DFT results

With r²SCAN, we obtain for Mg3CdHgSeTe4 (space group P1) a speed of sound (shear waves, polycrystal) of 1.710 km s⁻¹ and a ΘD (elastic) of 178.7 K.

Calculations on Ag6NiRh2Au3 (space group Cmmm) with PET-OMat-S (machine-learned potential) yield a speed of sound (shear waves, polycrystal) of 1.605 km s⁻¹ and a ΘD (elastic) of 211.3 K.

With PBEsol, we obtain for P3 S1 Sc4 (space group Cmmm, #65) a speed of sound (shear waves, polycrystal) of 4.520 km s⁻¹ and a ΘD (elastic) of 569.9 K.

With PBEsol, we obtain for Cu2 Ni3 Ru1 (space group P3m1, #156) a speed of sound (shear waves, polycrystal) of 3.025 km s⁻¹ and a ΘD (elastic) of 448.9 K.

Calculations on Hf1 Mg1 O4 Zn1 (space group Cm, #8) with MACE-MPA-0 (machine-learned potential) yield a speed of sound (shear waves, polycrystal) of 2.996 km s⁻¹ and a ΘD (elastic) of 423.2 K.

With PET-MAD-S 1.6 (machine-learned potential), we obtain for HfZr2Pt3Al3 (space group Amm2) (remark: doubtful: it relaxed to a cell whose proportions differ from the given one's by over 8%) a speed of sound (shear waves, polycrystal) of 2.227 km s⁻¹ and a ΘD (elastic) of 286.0 K.

With PET-OMat-S (machine-learned potential), we obtain for Co3 Ni1 Ta1 Zr1 (space group R3m, #160) a speed of sound (shear waves, polycrystal) of 2.877 km s⁻¹ and a ΘD (elastic) of 404.7 K.

With PET-MAD-S 1.6 (machine-learned potential), we obtain for K1 P2 Rb3 Zn1 (space group R3m, #160) a speed of sound (shear waves, polycrystal) of 1.591 km s⁻¹ and a ΘD (elastic) of 158.9 K.